Simulation summary

reduced-density amorphous InGaZnO$_4$ (ρ = 4.75 g cm⁻³), O atom (bonded to 2 In and 2 Zn; 2.95 Å from the defect) at an O vacancy holding one H (charge -1; as H on metal; the missing O was bonded to 2 In, 1 Ga and 1 Zn; nearest metals Ga at 1.7 Å, Zn at 2.6 Å, In at 2.6 Å, In at 3.0 Å and Zn at 3.4 Å) by HSE06 on r²SCAN geometries (remark: such values missed their lab check; a learned potential made the glass; it may ionize in a larger cell; metals trap two of the electrons, and in HSE06 such forms are almost never as stable as charge +1; includes a lasting rearrangement of the glass) → ¹⁷O quadrupole coupling constant (C_Q) 2.62 MHz